{"compound": "initially bare Si(100), with buckled dimers (p(2×2)), then modified (added F: 10.2 per nm²)", "system": "recoil ejection of SiF2 from the surface, kick along the outward normal to the group SiF2 as a whole, which has 2 Si-Si bonds to the surface and whose Si lies 1.49 Å below the highest atom, 1.18 nm² cell at 0 K", "method": "r2SCAN molecular dynamics", "remark": "this method missed its lab check on differences between elements' cohesive energies; may be off, as the trajectory didn't conserve energy well; the threshold for a recoil of one of its atoms alone could be quite different", "E_th for recoil ejection [eV]": 5.15, "recoil threshold in units of the frozen-atom removal energy": 1.49}